Simulation summary

When willemite-II silicon nitride is calculated with AM05 (remark: doubtful: it includes the strain energy of another functional's geometry), the total energy with respect to the P63/m structure is 89.53 meV/atom.